Computed values

| compound | space group | method | mean onsite force constant of the strontium atoms [N/m] | mean onsite force constant of the nickel atoms [N/m] | mean onsite force constant of the arsenic atoms [N/m] | mean onsite force constant of the oxygen atoms [N/m] |
|---|---|---|---|---|---|---|
| SrNi2(AsO4)2 | R-3, No. 148 | r2SCAN+U | 45 | 218 | 774 | 258 |